Simulation summary

At the RPBE level, an As_2O≡Ga• centre near the interface of Al2O3 on cation-terminated In0.5Ga0.5As(001) (0.5 Å into the In0.5Ga0.5As from interface 1, the upper cation-terminated (001) face of In0.5Ga0.5As against Al2O3, total charge 0, reaction: Ga-H + H′2 → Ga-H′ + HH′) (remark: one path at one site in one model; not checked against measurements) shows a forward barrier of 1.17 eV, a reverse barrier of 1.24 eV and a reaction energy (final less initial state) of -0.07 eV. According to DFT-HSE06, an O vacancy near the SiO2/Si0.5Ge0.5(001) interface, Si0.5Ge0.5 coherently strained to Si (2.0 Å into the amorphous SiO2 from interface 1, total charge 0, reaction: Si-Si + H2 → Si-H + H-Si) (remark: one path at one site in one model; may include a change elsewhere in the stack; not checked against measurements) has a forward barrier of 1.84 eV, a reverse barrier of 2.46 eV and a reaction energy (final less initial state) of -0.62 eV.